DFT results

| Compound | Space group | Functional | Electronic density of states near the Fermi level (within about 0.2 eV) [states/eV per atom] | Average band velocity magnitude at E_F [10⁵ m/s] |
|---|---|---|---|---|
| MgGa | C2/m | DFT (PBEsol) | 0.374 | 10.82 |